Compound, Space group, Case, Functional, Remark, Result
wurtzite gallium(III) nitride, -, "(Al_{Ga} + Li_{Ga}) complex, charge 0, spin 1, about C1 symmetry, nucleus: N with 3 Ga at 1.89 to 1.91 Å and 1 Li at 1.92 Å, 3.4 Å from the atom with the most spin", HSE06, -, smallest-magnitude principal value of the ¹⁴N hyperfine tensor 0.96 MHz; principal component of A(¹⁴N) with the second-largest magnitude 1.60 MHz; ¹⁴N HFC tensor principal value of greatest magnitude 5.51 MHz; core polarisation term of the ¹⁴N isotropic HFCC -1.64 MHz
a-InGaZnO (In:Ga:Zn = 1:1:2), -, "Zn atom (neighbours O at 1.94, 1.99 and 2.03 Å; H at 1.67 Å; nearest metal Zn at 2.69 Å; 1.67 Å from the defect) at an O vacancy with one H 2.1 Å away (charge -1; as H on metal; the missing O was bonded to 1 Ga and 3 Zn; the metals nearest to the vacant site are Ga at 1.5 Å, Zn at 1.7 Å, Zn at 1.8 Å, Zn at 2.0 Å and Zn at 3.3 Å)", LAK ΔSCF on r2SCAN geometries, "not checked against measurements; a learned potential made the glass; it may ionize in a larger cell; metals trap two of the electrons, and in HSE06 such forms are almost never as stable as charge +1; without the cell's charged background, about 0.2 eV higher per unit of positive charge", XPS chemical shift ΔEb of the Zn 2p level relative to its mean in the defect-free film -0.24 eV
zinc-blende GaAs, F-43m, "Ag on Ga's site, net spin 1 μB at charge -1 and 0 μB at charge -2", HSE06, such values missed their lab check, luminescence band width at 0 K for capture of an electron by the defect with charge -1 0.10 eV; free-to-bound emission linewidth at 0 K (hole capture in charge state -2) 0.09 eV
C, Fd-3m, "Mg on C's site next to Sn on C's site, charge +2, spin 1, about C3v symmetry, nucleus: C with 4 C at 1.53 to 1.55 Å, 2.37 Å from the atom with the most spin, mean of 3 alike", HSE06, probably depends on the cell's size, A(¹³C) principal value (smallest in magnitude) 3.61 MHz; A(¹³C) principal value (second largest in magnitude) 3.62 MHz; A(¹³C) principal value (largest in magnitude) 8.47 MHz; core contribution to A_iso(¹³C) -1.66 MHz
non-crystalline HfO2 carrying 6.7 OH per nm² of surface, -, "surface Hf atom (bonded to 6 O, and to N of the adsorbate; 3.2 Å below the adsorbate-free surface's top heavy atom) beside intact adsorbed SiH3(NEt2), coverage 0.84 per nm²", r2SCAN ΔSCF on r2SCAN+rVV10 geometries, "its lab check passed, but had no case like this; one small patch, and a learned potential made the glass; less sure for a transition metal in a compound", Hf 4f7/2 relative binding energy (substrate line set to zero) 0.31 eV; ΔBE_initial(Hf 4f7/2) vs. substrate peak 0.31 eV; final-state contribution to the Hf 4f7/2 core-level shift relative to the substrate peak 0.00 eV
"indium gallium oxide (amorphous, 1 In per 2 Ga)", -, "Ga atom (bonded to 6 O at 1.94 to 2.08 Å), defect-free, quenched sample 3", HSE06 on r2SCAN geometries, such values missed their lab check; a learned potential made the glass, ⁷¹Ga C_Q 9.1 MHz
the reaction CuCl* → Cu* + Cl* on Al-terminated θ-CuAl2(001) precovered with 19.2 H per nm², -, 1.46 nm² cell, r2SCAN+rVV10//rev-vdW-DF2, "the same calculation in rev-vdW-DF2 missed its lab check on clean surfaces' barriers; the barrier may be too high, as the path starts above the reactants' lowest state; the saddle has no imaginary mode on a rigid slab; the surface itself rearranges; the layer rearranges into a higher form than its reference, and a lower one may exist; the saddle is mainly another motion than the bond's breaking", activation energy from the adsorbed reactant 0.85 eV; ETS relative to the gas-phase reactant -3.53 eV
O3 adsorbed on α-cristobalite SiO2(101) with 4.9 Cl per nm², -, "coverage 0.61 per nm², reacted: O3Cl (with Cl from the surface, on Si)", RPBE-D3//r2SCAN+rVV10, not checked against measurements; other products may be lower, "energy of reactive adsorption from the gas phase, negative for exothermic adsorption -0.12 eV"
molybdenum mononitride (MoN), "Pnma, no. 62", "vacancy-assisted Bi migration, on Mo's site, paired with a vacancy of Mo, axes b < c < a", PBEsol on r2SCAN geometries, "the same calculation in r2SCAN missed its lab check; the perfect host can distort, which makes this less sure; a structure wasn't relaxed in its final electronic state", activation energy of diffusion at a fixed vacancy concentration 2.19 eV
"Ge(100)-(2×1), with one H on each dimer atom, after replacing 1.6 H per nm² by F", -, 1.28 nm² cell, rev-vdW-DF2//r2SCAN+rVV10, r2SCAN+rVV10 missed its lab check on level shifts, "shift of the vacuum level from the unmodified surface, relative to the potential deep in the slab 0.57 eV"
CH2CH2I(ads) on Ir(111) at a preadsorbed hfac coverage of 1.9 nm⁻², -, "1.61 nm² cell, hfac: hexafluoroacetylacetonate", rev-vdW-DF2, -, "Bader net charge Q_ads 0.32 e; work function change upon adsorption, ΔΦ -0.50 eV; highest adsorbate normal-mode frequency (harmonic approximation) 3055 cm⁻¹"
reaction Si3H8* → SiH3SiHSiH3* + H* on Ni-terminated δ-Ni2Si(100) (axes b < a < c) precovered with 2.9 PF3 per nm², -, 1.05 nm² cell, harmonic transition-state theory on optB88-vdW//rev-vdW-DF2, "the same calculation in rev-vdW-DF2 missed its lab check on clean surfaces' barriers; the layer rearranges into a higher form than its reference, and a lower one may exist; an adsorbate has partly split", "lg(k_rev/s⁻¹) at 300 °C, site-normalised, unit coverages 11.0"